{"formula": "Kr", "sg": "P63/mmc", "xc": "LDA", "volume per atom [Å³ per atom]": 37.7}
{"formula": "CdGaGeInN4", "sg": "I-4", "case": "uniaxial [100] strain of -3%", "xc": "HSE06", "calculated smallest direct gap [eV]": 1.865, "direction-averaged hole mass mh (harmonic mean) [m0]": 0.368, "E(ε) − E(0) [meV per atom]": 5.109, "uniaxial stress σ (positive in tension) [GPa]": -3.982}